Computed values

Formula & Space group & Case & Functional & Remark & Result \\
\hline
wurtzite gallium nitride & - & chromium interstitial defect & r2SCAN with HSE06 band edges & a lower state may be missing; an unsure finite-size correction & zero phonon line (hole capture at charge +2) 1.63 eV; relaxation energy (hole capture at charge +2) 0.69 eV; mean phonon energy (hole capture at charge +2) 67 meV; lower bound on the Huang Rhys factor (hole capture at charge +2) 10.3; classical barrier to nonradiative capture (hole capture at charge +2) 0.32 eV; emission width at 300 K (hole capture at charge +2) 0.55 eV \\
cubic diamond (carbon) & - & substitutional erbium atom & r2SCAN with HSE06 band edges & not converged with the cell's size; this method missed its lab check on levels & zero phonon line (electron capture at charge 0) 2.81 eV; relaxation energy (electron capture at charge 0) 0.36 eV; mean phonon energy (electron capture at charge 0) 67 meV; classical barrier to nonradiative capture (electron capture at charge 0) 4.21 eV; emission width at 300 K (electron capture at charge 0) 0.39 eV \\
tetragonal barium titanate & P4mm & substitutional chromium on the titanium site & r2SCAN with HSE06 band edges & the perfect host is probably unstable at 0 K; a charge may not be stable; this method missed its lab check on levels & zero phonon line (electron capture at charge 0) 1.74 eV; relaxation energy (electron capture at charge 0) 1.12 eV; mean phonon energy (electron capture at charge 0) 69 meV; lower bound on the Huang Rhys factor (electron capture at charge 0) 16.3; classical barrier to nonradiative capture (electron capture at charge 0) 0.09 eV \\
ZnInGaO$_4$ (indium gallium zinc oxide) & R3m & iron interstitial defect & HSE06 & a lower state may be missing; the guest may have taken a host atom's site; this method missed its lab check on levels & zero phonon line (hole capture at charge +2) 1.94 eV; relaxation energy (hole capture at charge +2) 1.68 eV \\
2H-molybdenum diselenide & - & nitrogen interstitial defect & DD-RSH-CAM & a lower state may be missing; this method missed its lab check on levels & zero phonon line (electron capture at charge 0) 0.71 eV; relaxation energy (electron capture at charge 0) 0.15 eV; mean phonon energy (electron capture at charge 0) 23 meV; lower bound on the Huang Rhys factor (electron capture at charge 0) 6.4; classical barrier to nonradiative capture (electron capture at charge 0) 0.55 eV; emission peak if radiative (electron capture at charge 0) 0.57 eV \\
sinoite (disilicon dinitride oxide) & - & manganese interstitial defect & DD-RSH-CAM & a lower state may be missing; this method missed its lab check on levels & zero phonon line (hole capture at charge +1) 5.43 eV; relaxation energy (hole capture at charge +1) 0.89 eV; mean phonon energy (hole capture at charge +1) 78 meV; classical barrier to nonradiative capture (hole capture at charge +1) 5.82 eV; emission peak if radiative (hole capture at charge +1) 4.54 eV; emission width at 300 K (hole capture at charge +1) 0.65 eV \\
4H-SiC & P63mc & Cl on C's site, on the 2b site with 4 Si neighbours at a mean 1.88 Å & DD-RSH-CAM & - & zero phonon line (hole capture at charge +2) 1.91 eV; relaxation energy (hole capture at charge +2) 0.40 eV; mean phonon energy (hole capture at charge +2) 71 meV; lower bound on the Huang Rhys factor (hole capture at charge +2) 5.7; classical barrier to nonradiative capture (hole capture at charge +2) 1.40 eV; emission peak if radiative (hole capture at charge +2) 1.51 eV \\
silicon-I & - & substitutional hydrogen atom & DD-RSH-CAM & this method missed its lab check on levels & zero phonon line (hole capture at charge -1) 0.76 eV \\
cubic Y2O3 & Ia-3 & Bi on Y's site, on the 8a site with 6 O neighbours at a mean 2.28 Å & r2SCAN with HSE06 band edges & - & zero phonon line (electron capture at charge +2) 3.87 eV; relaxation energy (electron capture at charge +2) 1.20 eV; mean phonon energy (electron capture at charge +2) 69 meV; lower bound on the Huang Rhys factor (electron capture at charge +2) 17.4; classical barrier to nonradiative capture (electron capture at charge +2) 1.48 eV; emission width at 300 K (electron capture at charge +2) 0.73 eV \\
zinc-blende GeSi & F-43m & Pd on Ge's site & HSE06 & - & zero phonon line (hole capture at charge -1) 0.65 eV \\
zinc-blende AlAs & F-43m & Sn on As's site & r2SCAN with HSE06 band edges & this method missed its lab check on levels & zero phonon line (electron capture at charge 0) 1.18 eV; relaxation energy (electron capture at charge 0) 0.30 eV; mean phonon energy (electron capture at charge 0) 39 meV; lower bound on the Huang Rhys factor (electron capture at charge 0) 7.8; classical barrier to nonradiative capture (electron capture at charge 0) 0.64 eV; emission width at 300 K (electron capture at charge 0) 0.32 eV \\
hexagonal lanthanum oxide & P$\bar{3}$m1 & substitutional carbon on the oxygen site, Wyckoff 1a site, coordinated by 6 La and 6 O, mean neighbour distance 2.94 Å & r2SCAN with HSE06 band edges & - & zero phonon line (hole capture at charge 0) 2.75 eV; relaxation energy (hole capture at charge 0) 1.42 eV; emission width at 300 K (hole capture at charge 0) 0.66 eV \\
InAl7N8 & Cm & Na on In's site, an ordered alloy & r2SCAN with HSE06 band edges + a polaron self-interaction correction & an unsure finite-size correction & zero phonon line (electron capture at charge -1) 2.24 eV; relaxation energy (electron capture at charge -1) 0.65 eV; mean phonon energy (electron capture at charge -1) 75 meV; lower bound on the Huang Rhys factor (electron capture at charge -1) 8.6; classical barrier to nonradiative capture (electron capture at charge -1) 0.97 eV; emission width at 300 K (electron capture at charge -1) 0.55 eV \\
In3AlAs4 & P-43m & Cr on Al's site, an ordered alloy & HSE06 & this method missed its lab check on levels & zero phonon line (hole capture at charge -1) 0.66 eV; relaxation energy (hole capture at charge -1) 0.15 eV; mean phonon energy (hole capture at charge -1) 19 meV; lower bound on the Huang Rhys factor (hole capture at charge -1) 7.7; classical barrier to nonradiative capture (hole capture at charge -1) 0.44 eV; emission peak if radiative (hole capture at charge -1) 0.51 eV \\
Zn$_2$SnO$_4$ (zinc orthostannate) & P4$_1$22 & substitutional bismuth on the zinc site, Wyckoff 4c, CN = 4 (O), d$_{avg}$ = 1.99 Å & HSE06 & - & zero phonon line (electron capture at charge +2) 2.58 eV; relaxation energy (electron capture at charge +2) 0.75 eV; mean phonon energy (electron capture at charge +2) 75 meV; lower bound on the Huang Rhys factor (electron capture at charge +2) 10.0; classical barrier to nonradiative capture (electron capture at charge +2) 1.11 eV; emission peak if radiative (electron capture at charge +2) 1.83 eV \\
zinc blende ZnSe & F$\bar{4}$3m & substitutional phosphorus on the selenium site & HSE06 & not checked against measurements & zero phonon line (electron capture at charge 0) 2.00 eV; relaxation energy (electron capture at charge 0) 0.33 eV; mean phonon energy (electron capture at charge 0) 28 meV; lower bound on the Huang Rhys factor (electron capture at charge 0) 11.8; classical barrier to nonradiative capture (electron capture at charge 0) 2.11 eV; emission peak if radiative (electron capture at charge 0) 1.67 eV \\
α-AlF3 & R-3c & Cu on Al's site & DD-RSH-CAM & this method missed its lab check on levels & zero phonon line (electron capture at charge 0) 8.31 eV; relaxation energy (electron capture at charge 0) 1.90 eV; mean phonon energy (electron capture at charge 0) 91 meV; lower bound on the Huang Rhys factor (electron capture at charge 0) 21.0; classical barrier to nonradiative capture (electron capture at charge 0) 5.39 eV; emission peak if radiative (electron capture at charge 0) 6.40 eV \\
zinc-blende GaP & F-43m & W on Ga's site & HSE06 & - & zero phonon line (electron capture at charge +1) 1.23 eV; relaxation energy (electron capture at charge +1) 0.09 eV; emission peak if radiative (electron capture at charge +1) 1.14 eV; emission width at 300 K (electron capture at charge +1) 0.16 eV \\
tetragonal lead titanate & P4mm & substitutional ruthenium on the titanium site & HSE06 & - & zero phonon line (hole capture at charge -1) 1.96 eV; relaxation energy (hole capture at charge -1) 0.89 eV; mean phonon energy (hole capture at charge -1) 70 meV; classical barrier to nonradiative capture (hole capture at charge -1) 0.32 eV; emission peak if radiative (hole capture at charge -1) 1.07 eV; emission width at 300 K (hole capture at charge -1) 0.63 eV \\
rutile magnesium fluoride & P4$_2$/mnm & substitutional tantalum on the magnesium site & HSE06 & - & zero phonon line (hole capture at charge +1) 5.12 eV; relaxation energy (hole capture at charge +1) 1.63 eV; mean phonon energy (hole capture at charge +1) 67 meV; lower bound on the Huang Rhys factor (hole capture at charge +1) 24.1; classical barrier to nonradiative capture (hole capture at charge +1) 1.87 eV; emission peak if radiative (hole capture at charge +1) 3.49 eV \\
monoclinic arsenic triselenide & P2$_1$/c & silicon interstitial defect & r2SCAN+rVV10 with HSE06 band edges & a lower state may be missing & zero phonon line (electron capture at charge +2) 1.20 eV; relaxation energy (electron capture at charge +2) 0.39 eV; mean phonon energy (electron capture at charge +2) 18 meV; lower bound on the Huang Rhys factor (electron capture at charge +2) 22.3; classical barrier to nonradiative capture (electron capture at charge +2) 0.41 eV; emission width at 300 K (electron capture at charge +2) 0.34 eV \\
tungstenite (tungsten disulfide) & P6$_3$/mmc & nitrogen interstitial defect & r2SCAN+rVV10 with HSE06 band edges & a lower state may be missing & zero phonon line (electron capture at charge 0) 0.92 eV; relaxation energy (electron capture at charge 0) 0.13 eV; mean phonon energy (electron capture at charge 0) 32 meV; lower bound on the Huang Rhys factor (electron capture at charge 0) 4.1; classical barrier to nonradiative capture (electron capture at charge 0) 1.15 eV; emission width at 300 K (electron capture at charge 0) 0.21 eV \\
MgO (magnesium oxide) & Fm$\bar{3}$m & substitutional potassium on the magnesium site & r2SCAN with HSE06 band edges + a polaron self-interaction correction & this method missed its lab check on levels & zero phonon line (electron capture at charge 0) 5.11 eV; relaxation energy (electron capture at charge 0) 1.11 eV; mean phonon energy (electron capture at charge 0) 68 meV; lower bound on the Huang Rhys factor (electron capture at charge 0) 16.4; classical barrier to nonradiative capture (electron capture at charge 0) 3.63 eV; emission width at 300 K (electron capture at charge 0) 0.69 eV \\
h-BN & P63/mmc & Mg on B's site & DD-RSH-CAM & this method missed its lab check on levels & zero phonon line (electron capture at charge 0) 4.07 eV; relaxation energy (electron capture at charge 0) 0.78 eV; mean phonon energy (electron capture at charge 0) 131 meV; lower bound on the Huang Rhys factor (electron capture at charge 0) 6.0; classical barrier to nonradiative capture (electron capture at charge 0) 3.45 eV; emission peak if radiative (electron capture at charge 0) 3.29 eV \\
2H-WSe2 & P63/mmc & interstitial Ti & HSE06 & a lower state may be missing; a less sure level; this method missed its lab check on levels & zero phonon line (hole capture at charge +1) 1.09 eV; relaxation energy (hole capture at charge +1) 0.05 eV; emission peak if radiative (hole capture at charge +1) 1.04 eV; emission width at 300 K (hole capture at charge +1) 0.12 eV \\
rutile TiO2 & P42/mnm & N on O's site & r2SCAN with HSE06 band edges & this method missed its lab check on levels & zero phonon line (electron capture at charge 0) 2.13 eV; relaxation energy (electron capture at charge 0) 1.07 eV; mean phonon energy (electron capture at charge 0) 61 meV; lower bound on the Huang Rhys factor (electron capture at charge 0) 17.7; classical barrier to nonradiative capture (electron capture at charge 0) 0.26 eV; emission width at 300 K (electron capture at charge 0) 0.66 eV \\
α-quartz GeO2 & P3121 & Zn on Ge's site & HSE06 & - & zero phonon line (electron capture at charge -1) 2.85 eV; relaxation energy (electron capture at charge -1) 1.33 eV; mean phonon energy (electron capture at charge -1) 62 meV; lower bound on the Huang Rhys factor (electron capture at charge -1) 21.6; classical barrier to nonradiative capture (electron capture at charge -1) 0.44 eV; emission peak if radiative (electron capture at charge -1) 1.53 eV \\
3R-molybdenum disulfide & R3m & substitutional arsenic on the molybdenum site & r2SCAN+rVV10 with HSE06 band edges & this method missed its lab check on levels & zero phonon line (electron capture at charge 0) 1.13 eV; relaxation energy (electron capture at charge 0) 0.05 eV; emission width at 300 K (electron capture at charge 0) 0.12 eV \\
Dy$_2$O$_3$ (dysprosium oxide) & Ia$\bar{3}$ & substitutional titanium on the dysprosium site, 8a site, CN = 6 (O), d$_{avg}$ = 2.28 Å & HSE06 & this method missed its lab check on levels & zero phonon line (hole capture at charge 0) 3.72 eV; relaxation energy (hole capture at charge 0) 1.20 eV; mean phonon energy (hole capture at charge 0) 64 meV; lower bound on the Huang Rhys factor (hole capture at charge 0) 18.7; classical barrier to nonradiative capture (hole capture at charge 0) 1.31 eV; emission peak if radiative (hole capture at charge 0) 2.51 eV \\
magnesium aluminate spinel & - & substitutional copper on the magnesium site & DD-RSH-CAM & this method missed its lab check on levels & zero phonon line (hole capture at charge -1) 6.61 eV; relaxation energy (hole capture at charge -1) 1.14 eV; mean phonon energy (hole capture at charge -1) 88 meV; lower bound on the Huang Rhys factor (hole capture at charge -1) 12.8; classical barrier to nonradiative capture (hole capture at charge -1) 6.60 eV; emission peak if radiative (hole capture at charge -1) 5.47 eV \\
cristobalite-like germanium diselenide & I$\bar{4}$2d & substitutional nitrogen on the selenium site & DD-RSH-CAM & a lower state may be missing; this method missed its lab check on levels & zero phonon line (electron capture at charge 0) 1.98 eV; relaxation energy (electron capture at charge 0) 0.58 eV; mean phonon energy (electron capture at charge 0) 38 meV; lower bound on the Huang Rhys factor (electron capture at charge 0) 15.4; classical barrier to nonradiative capture (electron capture at charge 0) 0.84 eV; emission peak if radiative (electron capture at charge 0) 1.40 eV \\
zircon-type ZrSiO$_4$ & - & substitutional aluminum on the silicon site & r2SCAN with HSE06 band edges + a polaron self-interaction correction & this method missed its lab check on levels & zero phonon line (electron capture at charge 0) 5.42 eV; relaxation energy (electron capture at charge 0) 1.14 eV; mean phonon energy (electron capture at charge 0) 63 meV; lower bound on the Huang Rhys factor (electron capture at charge 0) 18.1; classical barrier to nonradiative capture (electron capture at charge 0) 4.04 eV; emission width at 300 K (electron capture at charge 0) 0.69 eV \\